We ran r2SCAN with HSE06 band edges on a C_N center in cubic gallium nitride (remark: further charges may be stable) and found that its unpaired electron count at charge 0 is 1 and its unpaired electron count at charge -1 is 0.00.
We ran r2SCAN with HSE06 band edges on a Mn_Zn center in cubic ordered Cd0.75Zn0.25S [No. 215] (remark: Its formation energy is below zero at every Fermi level, so either the crystal takes up this defect in bulk, or a competing phase that would limit it isn't listed) and found that its unpaired electron count at charge +1 is 4 and its unpaired electron count at charge 0 is 5.
When a Li_Ca center in nordenskiöldine (CaSn(BO3)2) is calculated with r2SCAN with HSE06 band edges (remark: further charges may be stable), the unpaired electron count at charge 0 is 1 and the unpaired electron count at charge -1 is 0.00.
When a Ta_Cu center in cubic copper tantalum telluride (Cu3TaTe4) [No. 215] is calculated with r2SCAN+rVV10 with HSE06 band edges, the unpaired electron count at charge +2 is 0.00, the unpaired electron count at charge +1 is 1 and the unpaired electron count at charge -1 is 1.